## powellite (CaMoO₄), small hole polaron
r2SCAN results
trapping energy: 0.41 eV
level above valence band: 1.33 eV
distortion energy: 0.92 eV
hopping barrier: 0.08 eV

## Lu₆WO₁₂ in R3̄, #148, excess electron self-trapped as a small polaron
r2SCAN results
trapping energy: 0.81 eV
level below conduction band: 1.71 eV
distortion energy: 0.90 eV

## LaGaTe₂ in P2₁/m, #11, excess electron self-trapped as a small polaron
r2SCAN+rVV10 results
remark: no self-trapped carrier was found
trapping energy: 0.00 eV

## CuNbS₃ in Pnma, #62, small hole polaron
r2SCAN results
remark: no self-trapped carrier was found
trapping energy: 0.00 eV

## Cu2ZnSnS4 in I-4, self-trapped hole
r2SCAN results
remark: no self-trapped carrier was found
trapping energy: 0.00 eV

## LiAg₂PS₄ in I4̄2m, #121, small hole polaron
r2SCAN results
remark: no self-trapped carrier was found
trapping energy: 0.00 eV

## ordered Sr₀.₅Ca₀.₅O in I4₁/amd, #141, small hole polaron
r2SCAN results
trapping energy: 0.45 eV

## monoclinic InSe, small hole polaron
r2SCAN+rVV10 results
remark: no self-trapped carrier was found
trapping energy: 0.00 eV

## K₃(SeO₄)F in I4/mcm, #140, small hole polaron
r2SCAN results
trapping energy: 1.02 eV
level above valence band: 2.61 eV
distortion energy: 1.59 eV

## Sr₃Al₃Ge₂SbO₁₄ in P321, #150, small hole polaron
r2SCAN results
trapping energy: 0.85 eV
level above valence band: 2.18 eV
distortion energy: 1.33 eV
hopping barrier: 0.15 eV

## Ca5MgTe6 in C2/m, self-trapped electron
r2SCAN+rVV10 results
remark: no self-trapped carrier was found
trapping energy: 0.00 eV

## antiperovskite K₃OI, excess electron self-trapped as a small polaron
r2SCAN+rVV10 results
remark: no self-trapped carrier was found
trapping energy: 0.00 eV